{"formula": "AgCuAl (100) surface", "sg": "I4mm", "case": "14.2 Å film", "xc": "PBE+D3(BJ)", "remark": "doubtful: it includes the strain energy of another functional's geometry", "specific surface energy [J m⁻²]": 1.86}
{"formula": "ZrSnSe4", "sg": "Imma", "case": "(110) surface, 10.9 Å film", "xc": "MS2", "remark": "doubtful: it includes the strain energy of another functional's geometry", "specific surface energy [J m⁻²]": 0.28}
{"formula": "Hf2TiC3 (10-10) surface", "sg": "P-3m1", "case": "11.1 Å film", "xc": "PET-OMat-S (machine-learned potential)", "specific surface energy [J m⁻²]": 3.44}
{"formula": "orthorhombic ZnSiN2 (010) surface", "case": "12.5 Å film", "xc": "MACE-MPA-0 (machine-learned potential)", "specific surface energy [J m⁻²]": 2.05}
{"formula": "VTaC2 (110) surface", "sg": "P4/mmm", "case": "6.5 Å film", "xc": "DFT (PBE)", "specific surface energy [J m⁻²]": 1.43}
{"formula": "CoAl6 (010) surface", "sg": "Immm", "case": "5.6 Å film", "xc": "PET-OMat-S (machine-learned potential)", "specific surface energy [J m⁻²]": 1.13}
{"formula": "NaLaTe2 (10-10) surface", "sg": "R-3m", "case": "5.3 Å film", "xc": "vdW-DF-C09", "remark": "doubtful: it includes the strain energy of another functional's geometry", "specific surface energy [J m⁻²]": 0.68}
{"formula": "SrZnNF (100) surface", "sg": "P4/nmm", "case": "5.5 Å film", "xc": "AM05", "specific surface energy [J m⁻²]": 1.03}
{"formula": "purple plague (AuAl2)", "case": "(111) surface, 13.9 Å film", "xc": "WC", "remark": "doubtful: it includes the strain energy of another functional's geometry", "specific surface energy [J m⁻²]": 1.18}
{"formula": "ordered SnS1.5Se0.5 (110) surface", "sg": "Imm2", "case": "15.7 Å film", "xc": "PW91", "remark": "doubtful: it includes the strain energy of another functional's geometry", "specific surface energy [J m⁻²]": 0.30}
{"formula": "Ga3AlAs2Bi2", "sg": "Cm", "case": "(010) surface, 4.3 Å film", "xc": "DFT (PBE)", "specific surface energy [J m⁻²]": 0.32}
{"formula": "Cd3Se2Te (11-20) surface", "sg": "P3m1", "case": "4.4 Å film", "xc": "DFT (PBEsol)", "specific surface energy [J m⁻²]": 0.25}
{"formula": "L10 NiCu (101) surface", "case": "6.0 Å film", "xc": "DFT (PBE)", "remark": "doubtful: it includes the strain energy of another functional's geometry", "specific surface energy [J m⁻²]": 1.88}
{"formula": "ordered Hf0.5Zr0.5O2 (100) surface", "sg": "P21", "case": "10.1 Å film", "xc": "DFT (PBEsol)", "specific surface energy [J m⁻²]": 1.70}
{"formula": "TiSnS4 (110) surface", "sg": "Imma", "case": "10.0 Å film", "xc": "DFT (PBE)", "remark": "doubtful: it includes the strain energy of another functional's geometry", "specific surface energy [J m⁻²]": 0.21}
{"formula": "fluorite-type CoSi2 (110) surface", "case": "5.6 Å film", "xc": "DFT (PBE)", "remark": "doubtful: it includes the strain energy of another functional's geometry", "specific surface energy [J m⁻²]": 1.66}
{"formula": "B1 TaC (110) surface", "case": "7.9 Å film", "xc": "DFT (PBE)", "specific surface energy [J m⁻²]": 3.31, "experimental value": "TaC (phase not stated): mean surface energy 1.29 J/m² (1373 K)"}
{"formula": "MgTe", "sg": "Fm-3m", "case": "(001) surface, 11.9 Å film", "xc": "DFT (PBE)", "specific surface energy [J m⁻²]": 0.21}
{"formula": "Ni3Sn3Bi (010) surface", "sg": "Cm", "case": "8.2 Å film", "xc": "r2SCAN meta-GGA", "specific surface energy [J m⁻²]": 0.98}
{"formula": "PbS (10-10) surface", "sg": "P63mc", "case": "3.6 Å film", "xc": "r2SCAN meta-GGA", "remark": "doubtful: it includes the strain energy of another functional's geometry", "specific surface energy [J m⁻²]": 0.38}
{"formula": "InI", "sg": "Cmcm", "case": "(010) surface, 6.2 Å film", "xc": "LDA (VWN)", "remark": "doubtful: it includes the strain energy of another functional's geometry", "specific surface energy [J m⁻²]": 0.17}
{"formula": "GaSe (11-20) surface", "sg": "P63/mmc", "case": "7.7 Å film", "xc": "MACE-MPA-0 (machine-learned potential)", "remark": "doubtful: the cells may differ in a second way, such as a distortion that only some of them made, so their differences needn't come from the stated change", "specific surface energy [J m⁻²]": 0.01}
{"formula": "Co3Ge2 (11-20) surface", "sg": "P-6m2", "case": "7.7 Å film", "xc": "MACE-MPA-0 (machine-learned potential)", "specific surface energy [J m⁻²]": 1.45}
{"formula": "Sr2CN2Cl2 (010) surface", "sg": "C2/m", "case": "4.2 Å film", "xc": "revPBE+D3(BJ)", "remark": "doubtful: it includes the strain energy of another functional's geometry", "specific surface energy [J m⁻²]": 0.54}